Calculated properties

## Cl-decorated O vacancy near the interface of amorphous Al2O3 on amorphous InGaZnO4, 1.2 Å into the amorphous Al2O3 from interface 1
HSE06 hybrid DFT results
remark: one site in one model; shallow levels aren't counted; includes a wider rearrangement of the stack
stable charge state q for any EF in the a-InGaZnO4 gap: 1 e

## W substituting for Ga together with added F near the amorphous SiO2/amorphous InGaZnO4 interface (structural model 2), 2.5 Å into the amorphous InGaZnO4 from interface 1
r2SCAN meta-GGA results
remark: one site in one model; shallow levels aren't counted; includes a wider rearrangement of the stack
stable charge state q for any EF in the a-InGaZnO4 gap: 2 e

## Al on Ga's site with added H near the interface of amorphous HfO2 on amorphous InGaZnO4, 1.0 Å into the amorphous InGaZnO4 from interface 1
r2SCAN meta-GGA results
remark: one site in one model; shallow levels aren't counted
stable charge state q for any EF in the a-InGaZnO4 gap: 1 e